First-principles data

tetragonal Li2GaBSe4 (I-4), same cell size and shape as Li2GaBS4 by LAK -> computed band gap 2.67 eV